{"compound": "the aqueous equilibrium [TiCl3(OH)(H2O)2] ⇌ [TiOCl3(H2O)2]⁻ + H⁺", "method": "LC-ωPBE-D3(BJ)/SMD//B3LYP-D4 with no outer waters and a literature proton hydration energy", "remark": "the same calculation in ωB97M-V/SMD missed its lab check; the method's mean absolute error on like measurements is 4.1 log units", "pKa at 25 °C": -2.6}
{"compound": "[NiCl3(H2O)3]⁻ = [NiCl3(OH)(H2O)2]²⁻ + H⁺ (aqueous)", "method": "r2SCAN-D4/SMD//B3LYP-D4 with 12 explicit outer waters", "remark": "the same calculation in ωB97M-V/SMD missed its lab check; the method's mean absolute error on like measurements is 2.6 log units; a species may have a lower form", "pKa at 25 °C": 9.9}
{"compound": "the aqueous equilibrium [WOF5]⁻ + H2O ⇌ [WOF5(OH)]²⁻ + H⁺", "method": "LC-ωPBE-D3(BJ)/SMD//B3LYP-D4 with no outer waters and a literature proton hydration energy", "remark": "the same calculation in ωB97M-V/SMD missed its lab check; the method's mean absolute error on like measurements is 4.1 log units", "pKa at 25 °C": 15.1}
{"compound": "[Ga(NH3)2(H2O)4]3+ = [Ga(NH3)2(OH)(H2O)3]2+ + H+ (aqueous)", "method": "ωB97M-V/SMD//B3LYP-D4 with no outer waters and a literature proton hydration energy", "remark": "this method missed its lab check; the method's mean absolute error on like measurements is 4.1 log units", "pKa at 25 °C": -3.0, "standard Gibbs energy of reaction at 25 °C [kJ/mol]": -16.9}
{"compound": "the aqueous equilibrium [TaCl2(OH)4]⁻ ⇌ [TaOCl2(OH)3]²⁻ + H⁺", "method": "r2SCAN-D4/SMD//B3LYP-D4 with 12 explicit outer waters", "remark": "the same calculation in ωB97M-V/SMD missed its lab check; the method's mean absolute error on like measurements is 2.6 log units", "pKa at 25 °C": 2.1}
{"compound": "ionic dissociation of C4H4O4 in liquid H2O yielding C4H3O4⁻ + H⁺", "system": "ligand, in any protonation state: maleate", "method": "PBE0-D3(BJ)/SMD//B3LYP-D4 with no outer waters and a literature proton hydration energy", "remark": "the same calculation in ωB97M-V/SMD missed its lab check; the method's mean absolute error on like measurements is 3.8 log units", "pKa at 25 °C": 4.5}
{"compound": "the aqueous equilibrium [MoO(OH)3(H2O)] ⇌ [MoO(OH)4]⁻ + H⁺", "method": "r2SCAN-D4/SMD//B3LYP-D4 with no outer waters and a literature proton hydration energy", "remark": "the same calculation in ωB97M-V/SMD missed its lab check; the method's mean absolute error on like measurements is 4.0 log units", "pKa at 25 °C": 2.8}
{"compound": "the aqueous equilibrium [Ag(C6H5N3)(H2O)3]⁺ ⇌ [Ag(C6H4N3)(H2O)] + 2 H2O + H⁺", "system": "ligand, in any protonation state: benzotriazole", "method": "r2SCAN-D4/SMD//B3LYP-D4 with no outer waters and a literature proton hydration energy", "remark": "the same calculation in ωB97M-V/SMD missed its lab check; the method's mean absolute error on like measurements is 4.0 log units; a structure keeps a stray imaginary mode", "pKa at 25 °C": 1.5}
{"compound": "addition of H2O to aqueous [NbO(C2H3O2)(OH)2(H2O)] with loss of H⁺ to form [NbO(C2H3O2)(OH)3(H2O)]⁻", "system": "ligand, in any protonation state: acetate", "method": "DLPNO-CCSD(T)/CBS//B3LYP-D4 plus ωB97M-V/SMD solvation with no outer waters and a literature proton hydration energy", "remark": "the same calculation in ωB97M-V/SMD missed its lab check; the method's mean absolute error on like measurements is 4.4 log units", "pKa at 25 °C": 7.7}
{"compound": "aqueous equilibrium [Ge(C4H4O6)(OH)3(H2O)]⁻ ⇌ [Ge(C4H3O6)(OH)3]²⁻ + H2O + H⁺", "system": "ligand, in any protonation state: L-tartrate", "method": "DLPNO-CCSD(T)/CBS//B3LYP-D4 plus ωB97M-V/SMD solvation with no outer waters and a literature proton hydration energy", "remark": "the same calculation in ωB97M-V/SMD missed its lab check; the method's mean absolute error on like measurements is 4.4 log units", "pKa at 25 °C": 0.2}
{"compound": "ionization equilibrium [In(OH)2(H2O)4]⁺ ⇌ H⁺ + [In(OH)3(H2O)3] in aqueous media", "method": "ωB97M-V/SMD//B3LYP-D4 with 12 explicit outer waters", "remark": "this method missed its lab check; the method's mean absolute error on like measurements is 1.6 log units", "pKa at 25 °C": 7.7, "standard Gibbs energy of reaction at 25 °C [kJ/mol]": 44.1}
{"compound": "equilibrium C3H6NO2S⁻(aq) ⇌ C3H5NO2S²⁻(aq) + H⁺(aq)", "system": "ligand, in any protonation state: L-cysteinate", "method": "r2SCAN-D4/SMD//B3LYP-D4 with no outer waters and a literature proton hydration energy", "remark": "the same calculation in ωB97M-V/SMD missed its lab check; the method's mean absolute error on like measurements is 3.4 log units", "pKa at 25 °C": 19.7}
{"compound": "acid dissociation [SnF3(OH)(H2O)2] ⇌ [SnF3(OH)2(H2O)]⁻ + H⁺ in water", "method": "PBE0-D3(BJ)/SMD//B3LYP-D4 with no outer waters and a literature proton hydration energy", "remark": "the same calculation in ωB97M-V/SMD missed its lab check; the method's mean absolute error on like measurements is 4.1 log units", "pKa at 25 °C": 1.6}
{"compound": "the aqueous equilibrium [NbOF3(OH)(H2O)]⁻ ⇌ [NbOF3(OH)2]²⁻ + H⁺", "method": "LC-ωPBE-D3(BJ)/SMD//B3LYP-D4 with no outer waters and a literature proton hydration energy", "remark": "the same calculation in ωB97M-V/SMD missed its lab check; the method's mean absolute error on like measurements is 4.1 log units", "pKa at 25 °C": 13.3}
{"compound": "ionic dissociation of H2S2O3 in liquid H2O yielding HS2O3⁻ + H⁺", "system": "ligand, in any protonation state: thiosulfate", "method": "PBE0-D3(BJ)/SMD//B3LYP-D4 with no outer waters and a literature proton hydration energy", "remark": "the same calculation in ωB97M-V/SMD missed its lab check; the method's mean absolute error on like measurements is 3.8 log units", "pKa at 25 °C": -9.6}
{"compound": "acid dissociation C7H7N2⁺ ⇌ C7H6N2 + H⁺ in water", "system": "ligand, in any protonation state: benzimidazole", "method": "DLPNO-CCSD(T)/CBS//B3LYP-D4 plus ωB97M-V/SMD solvation with no outer waters and a literature proton hydration energy", "remark": "the same calculation in ωB97M-V/SMD missed its lab check; the method's mean absolute error on like measurements is 3.2 log units", "pKa at 25 °C": 3.8}